ScInO2Cl2 [Pmm2] by r²SCAN+rVV10 → number of electrons in occupied 3d states per Sc atom 1.2, barycentre of the filled part of the Sc 3d band referenced to the valence band edge Ev -2.17 eV, number of electrons in occupied 5s states per In atom 0.6, barycentre of the filled part of the In 5s band referenced to the valence band edge Ev -4.84 eV, number of electrons in occupied 5p states per In atom 0.7, barycentre of the filled part of the In 5p band referenced to the valence band edge Ev -2.91 eV
Ba3Fe2O5Br2 [I213] by r²SCAN+U → number of electrons in occupied 4p states per Br atom 5.8, barycentre of the filled part of the Br 4p band referenced to the valence band edge Ev -2.41 eV
Hf2TaBi [P4/mmm] by DFT (r2SCAN) → number of electrons in occupied 5d states per Hf atom 3.1, occupied Hf 5d band centre relative to EF -2.02 eV, number of electrons in occupied 5d states per Ta atom 4.1, occupied Ta 5d band centre relative to EF -1.54 eV, number of electrons in occupied 6s states per Bi atom 1.6, occupied Bi 6s band centre relative to EF -12.06 eV
C16H14ClNO4 [P-1] by r²SCAN+rVV10 → number of electrons in occupied 2p states per C atom 2.7, barycentre of the filled part of the C 2p band referenced to the valence band edge Ev -4.57 eV, number of electrons in occupied 1s states per H atom 0.7, barycentre of the filled part of the H 1s band referenced to the valence band edge Ev -4.55 eV, number of electrons in occupied 2p states per O atom 4.6, barycentre of the filled part of the O 2p band referenced to the valence band edge Ev -2.95 eV
Nb3Mo3AlSn [R3] by DFT (r2SCAN) → number of electrons in occupied 4d states per Nb atom 4.3, occupied Nb 4d band centre relative to EF -1.98 eV, number of electrons in occupied 4d states per Mo atom 5.3, occupied Mo 4d band centre relative to EF -1.95 eV, number of electrons in occupied 3p states per Al atom 2.2, occupied Al 3p band centre relative to EF -2.51 eV
Rb2SrGeCl6 [P21/c] by r²SCAN+rVV10 → number of electrons in occupied 4p states per Rb atom 6.0, barycentre of the filled part of the Rb 4p band referenced to the valence band edge Ev -9.46 eV, number of electrons in occupied 4s states per Ge atom 2.0, barycentre of the filled part of the Ge 4s band referenced to the valence band edge Ev -5.37 eV, number of electrons in occupied 4p states per Ge atom 1.5, number of electrons in occupied 3p states per Cl atom 5.7
Rb2PdI2Cl2 [Pmm2] by r²SCAN+rVV10 → number of electrons in occupied 4p states per Rb atom 6.0, barycentre of the filled part of the Rb 4p band referenced to the valence band edge Ev -9.91 eV, number of electrons in occupied 4d states per Pd atom 9.0, barycentre of the filled part of the Pd 4d band referenced to the valence band edge Ev -1.74 eV, number of electrons in occupied 5p states per I atom 5.4, barycentre of the filled part of the I 5p band referenced to the valence band edge Ev -1.58 eV
DyCuAs2 [P4/nmm] by DFT (r2SCAN) → number of electrons in occupied 5d states per Dy atom 2.2, number of electrons in occupied 3d states per Cu atom 9.7, occupied Cu 3d band centre relative to EF -3.03 eV, number of electrons in occupied 4s states per As atom 1.6, occupied As 4s band centre relative to EF -11.10 eV, number of electrons in occupied 4p states per As atom 3.7